Computed values

Formula & Space group & Theory & Formation energy [eV/atom] \\
\hline
strontium nitride fluoride & I41/amd, #141 & DFT-r2SCAN & -2.06 \\
TiZnNa2O4 & P2/c, #13 & DFT-r2SCAN & -2.37 \\
Sn4O9P2 & I-42d, #122 & r²SCAN+rVV10 & -1.88 \\
Ba2TiPoO6 & Fm-3m & DFT-r2SCAN & -2.66 \\
SnSr3SeS3 & R3m, #160 & DFT-HSE06 & -1.83 \\
KAu4In4 & P42/nmc & r²SCAN+rVV10 & -0.30 \\
lead bismuth oxyiodide & I4mm, #107 & DFT-r2SCAN & -1.21 \\
OsSiS & Pmn21 & DFT-PBEsol & -0.44 \\
Heusler LuPd2In & Fm-3m & DFT-PBEsol & -0.85 \\
Ir2Mg3H4 & Cmmm, #65 & DFT-PBEsol & -0.40 \\
CuSr2SbI2 & R3m, #160 & r²SCAN+rVV10 & -1.34 \\
lithium bismuthate & R3c, #161 & rev-vdW-DF2 & -1.33 \\